Simulation summary

ωB97M-V//ωB97X-D3(BJ) predicts that the reactant complex of the gas-phase abstraction Al(N(CH3)2)3 + OH → Al(CH3NCH2)(N(CH3)2)2 + H2O (multiplicity = 2) (remark: not checked against measurements) has an enthalpy minus the summed enthalpies of the isolated reactants, all at 298 K of -277.6 kJ/mol.